DFT results

We ran r2SCAN+rVV10 on cubic CsAuCl3 (Pm-3m, No. 221) and found that its electrons per atom (filled shells, Cs 5p) is 6.0, its band centre from the Fermi level (filled shells, Cs 5p) is -7.33 eV, its electrons per atom (filled shells, Au 5d) is 9.4, its band centre from the Fermi level (filled shells, Au 5d) is -3.63 eV, its electrons per atom (filled shells, Cl 3p) is 5.5 and its band centre from the Fermi level (filled shells, Cl 3p) is -3.07 eV.

We ran r2SCAN+rVV10 on monoclinic Cs2Be2AsP (Cm, No. 8) and found that its field gradient Vzz (As) is 4.11 ×10²¹ V/m², its field gradient's asymmetry (As) is 0.77, its quadrupole coupling size (As) is 30.9 MHz, its highest NQR line (As) is 16.9 MHz, its field gradient Vzz (P) is 1.96 ×10²¹ V/m² and its field gradient's asymmetry (P) is 0.45.